Calculations on a neutral Se interstitial in CaMg5Se6 (space group C2/m) (36-atom cell, from the pure elements) with DFT (LDA) (remark: doubtful: it includes the strain energy of another functional's geometry) yield a defect formation enthalpy ΔHf of 1.68 eV.

Calculations on a (11-20)-oriented UBi2O6 surface (space group P-3m1, #164) (3.9 Å slab) with hybrid DFT (HSE06) yield an ionization potential of 6.91 eV.

Calculations on Sc4ZnPt7 (space group Imm2, #44) (dopant pair: middle) with DFT (r2SCAN) yield a density of electronic states g(E) within roughly 0.4 eV on either side of the Fermi level of 0.299 states/eV per atom.

Calculations on Mg2CuAl (space group P63/mmc, #194) with vdW-DF yield a density of electronic states g(E) within roughly 0.2 eV on either side of the Fermi level of 0.260 states/eV per atom.

With DFT-PBEsol, we obtain for Hf2SnN4 (space group Cmcm) an electron effective mass m* of 0.51 m_0.

Calculations on V_Ta^{0} (site 1 of 3) in Ta7Cr (space group R-3m, #166) (32-atom supercell) with DFT (r2SCAN) yield an average outward breathing displacement of the defect's nearest neighbours of -0.057 Å and a maximum displacement of a host atom from its unrelaxed position of 0.220 Å.

Calculations on Fe2PdAl2B2 (space group Cmmm, #65) with HISS yield a magnetization M of 0.58 Bohr magnetons per atom.

With MACE-MPA-0 (machine-learned potential), we obtain for Ba6Hf3ZrO14 (space group Amm2, #38) a mean atomic volume of 16.3 Å³/atom.

With r²SCAN+D3(BJ), we obtain for TaWV2S8 (space group P-6m2, #187) a density of electronic states g(E) within roughly 0.4 eV on either side of the Fermi level of 0.269 states/eV per atom, a spin polarization ratio near the Fermi energy of -33.96 % and a max. atomic spin moment ms of 0.978 μ_B.

Calculations on a (001)-oriented slab of ZrIn2 (around 14 angstroms thick, outermost indium swapped out for tin) with DFT (r2SCAN) yield a density of electronic states g(E) within roughly 0.2 eV on either side of the Fermi level of 0.457 states/eV per atom.

With PET-OMat-S (machine-learned potential), we obtain for Ni_Co in SrCo2C2 (space group I4/mmm, #139) (site fraction 1/10) a ΔE_sub of 0.57 eV.

With DFT-PBEsol, we obtain for O substituting for F (10-fold site) in K2ThF6 (space group P-62m) (5.56% O) a total magnetic moment per cell of 1 μ_B and a max. atomic spin moment ms of 0.836 μ_B.